{"formula": "GeSe2", "sg": "Ibam, no. 72", "case": "on the lattice of SiSe2", "xc": "PBE+D3(BJ)", "mean distance to the nearest neighbour [Å]": 2.382, "mean distance from the Ge site to its 4 nearest neighbours [Å]": 2.382}